## slab of Pca2_1 Hf0.5Zr0.5O2(111) in contact on both sides with the (111) surface of short-circuited platinum electrodes, 6 cation planes thick, ordered alloy, fcc Pt strained to fit the film, abrupt single-domain model, polarization counted from cubic fluorite, with 1/2 O removed and 1/2 N added for each outermost cation at its top interface, polarized away from the top interface, at the interface that the polarization points away from
r2SCAN+rVV10 results
remark: not checked against measurements
Zr(film)–Pt(electrode) contacts per unit interface area: 13.3 per nm²
minimum distance between Zr in the film and Pt in the electrode: 2.98 Å
average Zr(film)–Pt(electrode) bond length: 3.35 Å